According to a mean-field microkinetic model on rev-vdW-DF2 (worse than guessing on published processes), the thermal Co(iPr-amd)2/H2O2 ALD process for Co on Co(0001) (doses: 10 Pa for 2 s then 100 Pa for 10 s, with 5 s purges, iPr-amd: N,N'-diisopropylacetamidinate) (remark: this model missed its lab check; may miss an oxide, with no Hubbard U; the precursor already loosens a ligand as it lands; the model has no sink for the precursor's carbon, so any that stays limits growth; saturation is unsure, as dense layers rebuild the surface; rests on which adsorbates are assumed to crowd each other; the precursor may go on decomposing, so the real window may end far lower; the film may be impure; near this end, the cycles swing, perhaps falsely, and their mean is taken) has a lower limit of the ALD temperature window (scanned from 50 to 400 °C) of 350 °C.

According to a mean-field microkinetic model on rev-vdW-DF2 (worse than guessing on published processes), thermal ALD of iridium films on Ir(100) from IrF6, with Si2H6 as the second reactant (doses: 10 Pa for 2 s then 100 Pa for 10 s, with 5 s purges) (remark: this model missed its lab check; some by-products' volatility is assumed; rests on which adsorbates are assumed to crowd each other; the precursor may go on decomposing, so the real window may end far lower; the film may be impure; by-products leave only because the model's crowding weakens their binding) has a lower limit of the ALD temperature window (scanned from 50 to 400 °C) of 300 °C and an upper bound of the ALD temperature window, 50–400 °C scan of 400 °C.

According to a mean-field microkinetic model on r2SCAN+rVV10//rev-vdW-DF2 (worse than guessing on published processes), thermal ALD of platinum films on Pt(111) from Pt(CH3)2(CO)2, with H2O2 as the second reactant (doses: 10 Pa for 2 s then 100 Pa for 10 s, with 5 s purges) (remark: this model missed its lab check; the model has no sink for the precursor's carbon, so any that stays limits growth; saturation is unsure, as dense layers rebuild the surface) has a lower limit of the ALD temperature window (scanned from 50 to 400 °C) of 125 °C.

According to a mean-field microkinetic model on r2SCAN+rVV10//rev-vdW-DF2 (worse than guessing on published processes), ABC-type thermal ALD of Cu on Cu(111) (A = Cu(acac)2, B = O2, C = NH3) (doses: 10 Pa for 2 s then 100 Pa for 10 s then 100 Pa for 10 s, with 5 s purges, acac: acetylacetonate) (remark: this model missed its lab check; the precursor already loosens a ligand as it lands; the model has no sink for the precursor's carbon, so any that stays limits growth; saturation is unsure, as dense layers rebuild the surface) has a lower limit of the ALD temperature window (scanned from 50 to 400 °C) of 325 °C.

At the level of a mean-field microkinetic model on rev-vdW-DF2 (worse than guessing on published processes), thermally driven ALD of Rh on Rh(211) with (1,5-cyclooctadiene)(2,4-pentanedionato)rhodium followed by H2O (doses: 10 Pa for 2 s then 100 Pa for 10 s, with 5 s purges, acac: acetylacetonate, cod: 1,5-cyclooctadiene) (remark: this model missed its lab check; every site acts as a step edge in the model; the precursor already loosens a ligand as it lands; the model has no sink for the precursor's carbon, so any that stays limits growth; rests on which adsorbates are assumed to crowd each other; the precursor may go on decomposing, so the real window may end far lower; the film may be impure) shows a lower limit of the ALD temperature window (scanned from 50 to 400 °C) of 225 °C.

According to a mean-field microkinetic model on RPBE//rev-vdW-DF2 (worse than guessing on published processes), thermal ALD of NiSi from sequential NiCl2, SiH4 and H2 pulses, in that order, on mixed Ni/Si-terminated NiSi(010) (b < a < c axis setting) (doses: 10 Pa for 2 s then 100 Pa for 10 s then 100 Pa for 10 s, with 5 s purges) (remark: this model missed its lab check; growth may be false or begin too cold, as the functionals may put it too far downhill; growth from the precursor alone may be false; some by-products' volatility is assumed; saturation is unsure, as dense layers rebuild the surface; a dose's limit may be the assumed depth at some temperatures; near this end, the deposit may be partly another silicide or the metal) has a lower limit of the ALD temperature window (scanned from 50 to 400 °C) of 75 °C and an upper bound of the ALD temperature window, 50–400 °C scan of 150 °C.